First-principles data

- monoclinic indium sulphide in Cm: r2SCAN and r2SCAN+rVV10 static dielectric constant 37.6; vs measured: In2S3 (I41/amd): static permittivity = 13.5
- MnTe6O13 in R-3: r2SCAN+U and HSE06 static dielectric constant 25.4
- tetragonal ZrP2S6 in P42/m: DFT-r2SCAN static dielectric constant 8.8
- phenacite-type trigermanium tetranitride: DFT-r2SCAN static dielectric constant 9.3; vs measured: Ge3N4 (phase not stated): static permittivity = 6.5 (film)
- monoclinic AlGa2ScO6 in C2/c: DFT-r2SCAN static dielectric constant 11.5
- NdFeO3 in Pnma: r2SCAN+U and HSE06 static dielectric constant 24.5
- tetragonal Ba2GeSb4S10 in P42/mbc: r2SCAN and r2SCAN+rVV10 static dielectric constant 20.2
- rhombohedral CaZrS3O12 in R3c: DFT-r2SCAN static dielectric constant 7.2
- rhombohedral Nb3ZrO6 in R-3: DFT-r2SCAN static dielectric constant 14.1
- orthorhombic BaCuCO3F2 in Pbcm: r2SCAN and HSE06 static dielectric constant 9.7
- tetragonal InKRb2F6: DFT-r2SCAN (remark: has imaginary modes) static dielectric constant 7.7
- orthorhombic tellurium(IV) oxide in Ima2: DFT-r2SCAN static dielectric constant 16.3; vs measured: TeO2 (P41212): static permittivity = 23.44 (single crystal)
- monoclinic Tm3PrS6 in P21/m: DFT-r2SCAN static dielectric constant 15.3
- trigonal WSnZnO6 in P-31c: DFT-r2SCAN static dielectric constant 29.4
- Li2PdP2O7 in Imma: DFT-r2SCAN static dielectric constant 4.9
- SnSiSe4 in P-42c: r2SCAN and r2SCAN+rVV10 static dielectric constant 9.9
- orthorhombic ZnMnO5As in Pnma: r2SCAN+U and HSE06 static dielectric constant 10.2
- monoclinic sodium ferric sulfate in C2/m: r2SCAN+U and HSE06 static dielectric constant 8.8
- 6H-zinc monoselenide: DFT-r2SCAN static dielectric constant 9.4; vs measured: ZnSe (phase not stated): static permittivity = 9.1 (single crystal, low frequency, cubic)
- BaPTe3 in P21/c: r2SCAN and r2SCAN+rVV10 static dielectric constant 11.7
- Na2Te4O9 in P-1: DFT-r2SCAN static dielectric constant 17.7
- tetragonal FeMn2F6 in P42/mnm: r2SCAN+U and HSE06 static dielectric constant 7.3
- rhombohedral SrZr4As6O24 in R-3: DFT-r2SCAN static dielectric constant 11.5
- ilmenite-type NiMnO3 in R-3: PBEsol+U static dielectric constant 12.9